Calculations on oxygen vacancy with incorporated nitrogen near the interface between amorphous HfO2 and the amorphous InGa3Zn2O8 beneath it (within non-crystalline HfO2, 0.1 Å from interface no. 2) with TASK (remark: one site in one model; a metastable level in HSE06; the defect moves or rebonds away from this site; includes a wider rearrangement of the stack; the same calculation in HSE06 missed its lab check) yield a (+3/+2) charge transition level above the VBM of amorphous InGa3Zn2O8 of 1.55 eV.
With HISS, we obtain for C on O's site with added H near the interface of amorphous Al2O3 on amorphous InGa3Zn2O8 (1.8 Å into the amorphous InGa3Zn2O8 from interface 1) (remark: one site in one model; a metastable level in HSE06; the glass itself may hold the carrier; includes a wider rearrangement of the stack; the same calculation in HSE06 missed its lab check) a (0/-1) charge transition level above the VBM of amorphous InGa3Zn2O8 of 3.10 eV.